- amorphous Si55Y40B5 oxynitride with 43% N: r2SCAN meta-GGA (remark: a learned potential made the glass) static k value 12.8